Simulation summary

| formula | symmetry | functional | volume per atom [Å^3/atom] |
|---|---|---|---|
| LaIrAl6 | P4/mmm | r²SCAN | 19.4 |
| Zn2Cd2S3Te | P3m1 | PET-OMAD-S (machine-learned potential) | 23.9 |